Sr2LaBiO6 [R-3] (on the lattice of Ca2LaBiO6) was studied in HISS (remark: without LO-TO splitting), where its top zone-centre optical mode equals 744 cm⁻¹. TiPdNiGa [F-43m] was studied in HSE06, where its mean density of states in a window of roughly ±0.2 eV centred on E_F equals 0.596 states/eV per atom and its average band velocity magnitude at E_F equals 4.035 10⁵ m/s.